formula & symmetry & system & functional & remark & result & experiment \\
\hline
AuPt2Zn & I-4m2 & -3% biaxial strain in the (001) plane & r2SCAN+D3(BJ) & - & D(E) averaged from about 0.2 eV below to about 0.2 eV above E_F 0.637 states/eV per atom; Fermi velocity averaged over the Fermi surface 4.386 10⁵ m/s; strain energy per atom 14.14 meV per atom; average in-plane stress (tensile positive) -5.121 GPa & - \\
Ag3TaSSe3 & No. 160 & under biaxial strain of -1.5% in the (0001) plane & rev-vdW-DF2 & - & volume 29.1 A^3/atom & - \\
TaIrCo4 & No. 216 & - & HSE & - & D(E) averaged from about 0.2 eV below to about 0.2 eV above E_F 0.449 states/eV per atom; spin polarization ratio near the Fermi energy -80.09 %; largest atomic spin magnetic moment 2.144 μ_B & - \\
SrCa2LaNi & P4/mmm & - & r²SCAN & - & D(E) averaged from about 0.4 eV below to about 0.4 eV above E_F 0.860 states/eV per atom & - \\
Cu3AsSeS3 & No. 160 & - & PET-OMat-S (machine-learned potential) & - & B_0 70 GPa & - \\
CsLiPdF6 & No. 149 & - & DD-RSH-CAM & - & calculated electronic band gap 9.19 eV & - \\
HfTiNbSn & No. 99 & - & GGA-PBEsol & - & B_0 129 GPa & - \\
B2 RuAl & - & under biaxial strain of +0.5% in the (110) plane & rSCAN & - & D(E) averaged from about 0.2 eV below to about 0.2 eV above E_F 0.772 states/eV per atom; Fermi velocity averaged over the Fermi surface 5.719 10⁵ m/s & - \\
Rb4SSe & No. 166 & - & r²SCAN & doubtful & hole conductivity effective mass (directional harmonic mean) 2.948 m0 & - \\
CsRb2NbSe3Te & Cm & +2% uniaxial strain along [010] & GGA-PBEsol & - & calculated electronic band gap 1.82 eV & - \\
SnPtS2Te2 & No. 156 & - & DFT-LDA & doubtful: it includes the strain energy of another functional's geometry & formation energy from the elements -0.37 eV per atom & - \\
InGaSe2 & No. 156 & - & HSE06+D3 & - & calculated smallest direct gap 1.354 eV & - \\
PbMnF6 & R-3 & on the lattice of PbReF6 & HSE & doubtful & largest atomic spin magnetic moment 2.693 μ_B & - \\
In2SnTe3S2 & No. 1 & - & r²SCAN & doubtful & ε_s 11.1 & - \\
GeS2 & No. 122 & 4 GPa & DD-r2SCANH & - & calculated electronic band gap 3.39 eV & GeS2 (amorphous) at ambient pressure: optical gap 3.2 eV (298 K, approximate) \\
MgCdZnS3 & No. 156 & under biaxial strain of -3.6% in the (0001) plane & HSE & - & calculated smallest direct gap 2.632 eV & - \\
ε-Ti2N & - & under biaxial strain of -1% in the (110) plane & r²SCAN & without LO-TO splitting & highest Γ-point phonon frequency 666 cm^-1 & - \\
NbAl7 & No. 225 & - & PET-OMat-S (machine-learned potential) & - & volume 16.4 A^3/atom & - \\
TiSiC2 & P-4m2 & -2% uniaxial strain along [001] & r²SCAN & without LO-TO splitting & highest Γ-point phonon frequency 823 cm^-1 & - \\
TaWMo2C4 & No. 156 & - & r2SCAN+SOC & - & formation energy from the elements -0.24 eV per atom & - \\
Zr3Ga5 & Pmmm & - & r2SCAN+SOC & - & calculated electronic band gap 0.00 eV & - \\
CoPt2Ni & No. 10 & under biaxial strain of +2.4% in the (001) plane, other dimensions fixed & GGA-PBEsol & - & calculated electronic band gap 0.00 eV & - \\
ScAgSeTe & No. 166 & 0.5 GPa & HSE & - & calculated smallest direct gap 2.120 eV & - \\
Ga2AlP3 & No. 119 & 3 GPa & GGA-PBEsol & without LO-TO splitting & highest Γ-point phonon frequency 461 cm^-1 & - \\